Simulation summary

We ran GGA-PBEsol on monoclinic ZrTiSiGe (010) (#11) (3.7 Å film) and found that its density of electronic states g(E) within roughly 0.2 eV on either side of the Fermi level is 1.049 states/eV per atom.
We ran GGA-PBE on the point defect Li_i^{0} in triclinic Li5TiP3 (#2) (36-atom cell) (remark: doubtful: the moment doesn't fit the electron count, so bands are partly filled on this k-mesh) and found that its total spin moment ms of the cell is 0.667 μ_B and its maximum site-projected spin moment is 0.145 μ_B.
We ran GGA-PBE on a neutral Ge vacancy in SnSi3CGe3 (R3m) (32-atom cell, from the pure elements) and found that its ΔEf is 0.85 eV.
We ran HSE06@PBE on the point defect Br_Ag^{0} in rhombohedral NaAgClBr (#160) (28-atom cell) and found that its calculated widest band gap in the vicinity of the Fermi level is 2.590 eV and its calculated HOMO-LUMO gap is 2.590 eV.